{"compound": "bare Si0.5Ge0.5(100), with buckled dimers (p(2×2))", "system": "reaction AsH3 → AsH2* + H*, 1.22 nm² cell", "method": "r2SCAN+rVV10", "remark": "one random arrangement of the alloy", "length of the new As-Si bond in the product [angstrom]": 2.39, "length of the new H-Ge bond in the product [angstrom]": 1.53}
{"compound": "otherwise H-terminated Si(001)-(2×1)", "system": "reaction AsH3(g) → AsH2* + H* (dissociative adsorption) at the two atoms of one dimer (bare Si and bare Si), 2.36 nm² surface cell", "method": "r2SCAN+rVV10", "As-Si bond length of the newly formed bond in the product [angstrom]": 2.38, "H-Si bond length of the newly formed bond in the product [angstrom]": 1.49}
{"compound": "clean Si(001)-2×1", "system": "reaction AsH3(g) → AsH2* + H* (dissociative adsorption; AsH2 goes to the Si atom and H to the Sb atom) at the two atoms of one dimer (bare Si and bare Sb), 2.36 nm² cell", "method": "r2SCAN+rVV10", "As-Si bond length of the newly formed bond in the product [angstrom]": 2.38, "H-Sb bond length of the newly formed bond in the product [angstrom]": 1.70}
{"compound": "clean Si(001)-2×1, with one Ga atom in the nearest like top site that isn't bonded to the site", "system": "reaction AsH3(g) → AsH2* + H* (dissociative adsorption) at the two atoms of one dimer (bare Si and bare Si), 2.36 nm² cell", "method": "r2SCAN+rVV10", "As-Si bond length of the newly formed bond in the product [angstrom]": 2.38, "H-Si bond length of the newly formed bond in the product [angstrom]": 1.49}